Crystal & Symmetry & Functional & Result \\
\hline
TaWCo$_6$ & P-6m2 & DFT-r2SCAN & incompressibility 230 GPa \\
Ca2Rh3Ge & R-3m & DFT-r2SCAN & defect-free London length λ$_L$ calculated with r2SCAN, including the spin-orbit correction if any 56 nm; clean-limit coherence length (r2SCAN, with any SOC correction) 2209 nm; λ × mean-squared phonon energy from r2SCAN (SOC correction included, if any) 104 meV²; logarithmic moment ω$_{log}$ of the Eliashberg spectral function at the r2SCAN level, after any spin-orbit correction 14.7 meV \\